First-principles data

one Mo atom on a perfect, vacancy-free 1H-WS₂ ML sheet (freestanding) by r2SCAN+rVV10 (remark: this method missed its lab check) → penetration transition-state energy vs. free atom 2.31 eV, transition-state energy for passing through the sheet, relative to bulk Mo 8.30 eV
4H-SiC (P63mc) with N on 1.56% of the Si sites (7.6×10²⁰ cm⁻³), periodic array of neutral dopants, site beside 4 C (quasi-cubic), at the undoped r2SCAN lattice, site symmetry m, no spin-orbit coupling by TASK on r2SCAN geometries (remark: not checked against measurements; another form is close in energy, and other methods may prefer it) → theoretical mean in-gap impurity-band position ⟨EIB⟩ − E_VBM (majority spin) 0.94 eV, theoretical lower edge of the majority-spin in-gap impurity band relative to the VBM 0.80 eV, theoretical majority-spin in-gap impurity band maximum above the valence band edge 1.00 eV, occupancy of the majority-spin in-gap impurity band 100 %, N site-projected character of the majority-spin impurity band (IB) within the bandgap 34 %, proportion of the impurity-induced majority-spin gap states on the nitrogen atom's nearest neighbours 33 %
N-substituted SiGe (F-43m, Ge-site dopant fraction 6.25%, dopant concentration 1.5×10²¹ cm⁻³), ordered alloy, periodic neutral dopants on 3m-symmetry sites, pristine r2SCAN cell, no SOC by TASK on r2SCAN geometries (remark: not checked against measurements; another form is close in energy, and other methods may prefer it; one dopant per cell can't show mixed charge states) → host-band free-carrier density normalised to the dopant density 0.00
amorphous SiO2 with 4.1 OH per nm², (tert-butylimido)tris(dimethylamido)tantalum adsorbed, 1.45 nm² cell, gas at 10 Pa by transition-state theory on rev-vdW-DF2//r2SCAN+rVV10 (remark: not checked against measurements; one patch of a glass that a learned potential made; the slab has a lower form) → log10 of the equilibrium site occupancy (fraction of sites) by the intact molecule at 250 °C, neglecting reactions -4.2